Simulation summary

Formula, Space group, System, Functional, Remark, Result
ThIr₂Ge₂, P4/nmm, -, HSE06, -, DOS near E_F (about ±0.4 eV) 0.384 states/eV per atom
HgZn₄SeS₃Te, Pm, -, PBE0, -, calculated band gap E_g 0.55 eV
ZrNbNO₃(100), P2₁, 14.9 Å film, r2SCAN, -, ionisation energy 7.18 eV
P, P-3m1, "freestanding sheet, 1 layer", TASK, -, ionisation energy 6.40 eV
Ba₂Ca₂Sn₂As₃P, Cm, -, PBEsol, doubtful, m_e* 0.59 m₀
MgGa₂SnAs₄, I-42m, -, SevenNet-l3i5+D3(BJ) (machine-learned potential), -, bulk modulus K 56 GPa
Ba₃SrPt₃, R-3, "neutral barium vacancy (VBa), 28-atom cell, from the pure elements", HSE06, doubtful: it includes the strain energy of another functional's geometry, E_f 2.19 eV
Heusler CeCu₂In, -, "gold-for-copper substitution (AuCu), 1 in 16", HSE06, doubtful, spin polarisation near the Fermi level -2.88 %; net μ_spin per cell 8.406 μB; max. atomic spin moment m_s 0.961 μB
HfSn₂S₆, C2/m, "freestanding sheet, 1 layer", LDA, -, calculated E_g^dir 1.307 eV
CoPt₂Al₄(0001), R-3m, 6.8 Å film, HSE06, -, calculated band gap E_g 0.00 eV
Mg₃MoN₃(001), Cmcm, 11.1 Å film, PBEsol, -, DOS near E_F (about ±0.2 eV) 0.230 states/eV per atom
TiCoAl(10-10), P-62m, 8.0 Å film, PBEsol, -, DOS near E_F (about ±0.2 eV) 0.971 states/eV per atom; max. atomic spin moment m_s 0.000 μB
TaNbCo₆, P4/mmm, -, PBEsol, -, average volume per atom 11.5 Å³ per atom
Heusler TiCo2Al, Fm-3m, "(110) surface, 4.1 Å film", LDA, -, net spin moment 0.00 μB/atom
MgCd₂Se₂Te(11-20), P3m1, 4.4 Å film, PET-OMAD-S (machine-learned potential), -, surface energy γ 0.28 J/m²
MgPb2SnTe4, P2/m, "neutral Mg vacancy, 32-atom cell, from the pure elements", r2SCAN, doubtful, E_f 2.12 eV